Within DFT (r2SCAN), Ge4S3Se (C2/m) is found to have a heat of formation of -0.1 eV/atom.
rhombohedral Zr2Si3Ge5 (R3m, rhombohedral) was studied in PET-MAD-S 1.6 (machine-learned potential), where its heat of formation equals 0.1 eV/atom.
Within DFT (r2SCAN), orthorhombic Ta5NbC3N3 (Imm2, orthorhombic) (remark: doubtful: it includes the strain energy of another functional's geometry) is found to have a heat of formation of -0.9 eV/atom.
cubic Y3ErNi4Sb4 (P-43m, cubic) was studied in DFT-PBEsol, where its heat of formation equals -0.9 eV/atom.
Within rev-vdW-DF2, hexagonal WMoTe4 (P-6m2, hexagonal) is found to have a heat of formation of -0.1 eV/atom.
tetragonal FeCo2Cu (P4/mmm, tetragonal) was studied in DFT-PBEsol, where its heat of formation equals 0.1 eV/atom.
monoclinic La2MnAlO6 (C2/m, monoclinic) was studied in DFT (LDA) (remark: doubtful: it includes the strain energy of another functional's geometry), where its heat of formation equals -3.3 eV/atom.
Within DFT-PBE, tetragonal LaLuAl2O6 (I-42m, tetragonal) is found to have a heat of formation of -3.2 eV/atom.
tetragonal hafnium oxide (P4_2/nmc, tetragonal) was studied in DFT-PBE (remark: doubtful: it includes the strain energy of another functional's geometry), where its heat of formation equals -3.4 eV/atom. As measured, HfO2 (phase not stated) has a formation enthalpy of -1113.7 kJ/mol, or -3.8476 eV/atom.
tetragonal TiNbCu4Al2 (P4/mmm, tetragonal) was studied in DFT-PBEsol (remark: doubtful: it includes the strain energy of another functional's geometry), where its heat of formation equals -0.2 eV/atom.
rhombohedral IrV3O6 (R3m, rhombohedral) was studied in DFT-PBE, where its heat of formation equals -1.6 eV/atom.
Within DFT-PBE, monoclinic Sc2BiAlO6 (Cm, monoclinic) (remark: doubtful: it includes the strain energy of another functional's geometry) is found to have a heat of formation of -2.7 eV/atom.
Hf2CP (R-3m) was studied in DFT (LDA), where its heat of formation equals -1.2 eV/atom.
Within DFT-PBEsol, orthorhombic Hf2Au3In3 (Amm2, orthorhombic) is found to have a heat of formation of -0.3 eV/atom.
orthorhombic PtMoS4 (Imma, orthorhombic) was studied in DFT-PBEsol, where its heat of formation equals -0.4 eV/atom.
Within SCAN, rhombohedral SrTi2B2O7 (R32, rhombohedral) (remark: doubtful: it includes the strain energy of another functional's geometry) is found to have a heat of formation of -2.9 eV/atom.
Within DFT (r2SCAN), hexagonal Cs6AuCuO2 (P-6m2, hexagonal) (remark: doubtful: it includes the strain energy of another functional's geometry) is found to have a heat of formation of -0.7 eV/atom.
orthorhombic Li5Ca2Eu2As5 (Cmcm, orthorhombic) was studied in PBE+U, where its heat of formation equals -0.9 eV/atom.
ZrOSe (F-43m) was studied in DFT-PBE, where its heat of formation equals -1.5 eV/atom.
A two-dimensional (2D) nanosheet of arsenic telluride was studied in revPBE+D3, where its heat of formation equals 0.1 eV/atom.
Within DFT (r2SCAN), orthorhombic ZrMo2Nb2N5 (Imm2, orthorhombic) (remark: doubtful: it includes the strain energy of another functional's geometry) is found to have a heat of formation of -0.9 eV/atom.
Within DFT-PBEsol, SiC (P63/mmc) (remark: doubtful: it includes the strain energy of another functional's geometry) is found to have a heat of formation of 0.4 eV/atom. Experimentally, SiC (phase not stated) has a formation enthalpy of -65.3 kJ/mol (298 K).
Within DFT-PBEsol, monoclinic Hf3ZrN4 (C2/m, monoclinic) (C2/m ordering, 46% unlike pairs) is found to have a heat of formation of -2.0 eV/atom.
monoclinic Sn3GeO4 (Cm, monoclinic) was studied in DFT (LDA), where its heat of formation equals -1.2 eV/atom.
Within PET-OMAD-S (machine-learned potential), trigonal SiGe2 (P3m1, trigonal) is found to have a heat of formation of 0.0 eV/atom.
hexagonal AlB2N3 (P-6m2, hexagonal) was studied in DFT (LDA) (remark: doubtful: it includes the strain energy of another functional's geometry), where its heat of formation equals -0.8 eV/atom.
hexagonal LaAg2Al3 (P6/mmm, hexagonal) was studied in DFT-PBE (remark: doubtful: it includes the strain energy of another functional's geometry), where its heat of formation equals -0.4 eV/atom.
Within AM05, W2MoO9 (P-3m1) is found to have a heat of formation of -2.1 eV/atom.
Within MACE-MPA-0+D3(BJ) (machine-learned potential), hexagonal KGaSiO4 (P6_3, hexagonal) is found to have a heat of formation of -2.6 eV/atom.
Within rev-vdW-DF2, monoclinic Sn3PbO4 (Cm, monoclinic) is found to have a heat of formation of -1.3 eV/atom.
Within PET-MAD-S 1.6 (machine-learned potential), TiHfSi (P63/mmc) is found to have a heat of formation of -0.6 eV/atom.
Within revPBE, TiVCSn (P3m1) (remark: doubtful: it includes the strain energy of another functional's geometry) is found to have a heat of formation of 0.1 eV/atom.